First-principles data

TiN(100)-supported Cu_2 cluster (bare support), unreacted with the surface by RPBE (remark: the same calculation in r2SCAN+rVV10 missed its lab check) -> energy of the heaped or upright form less the flat-lying form -0.09 eV
α-Al2O3(0001)-supported Sn_6 cluster (bare support), unreacted with the surface by r2SCAN+rVV10 (remark: this method missed its lab check; the flat form isn't level) -> energy of the heaped or upright form less the flat-lying form -0.44 eV